First-principles data

According to PBEsol, Pb5STe3Se (Imm2) (remark: doubtful: the cell and its end members may not have kept one structure) has an energy of mixing from Pb5SSe4 and Pb5STe4 in the Immm structure of 12.59 meV/atom.
According to r2SCAN, Pb$_{5}$STe$_{2}$Se$_{2}$ (#44) (remark: doubtful: the cell and its end members may not have kept one structure) has an energy of mixing from Pb5SSe4 and Pb5STe4 in the Immm structure of 17.05 meV/atom.